Calculated properties

- molybdenum diselenide, two-dimensional (2D) nanosheet: LDA E_vac − E_CBM 3.76 eV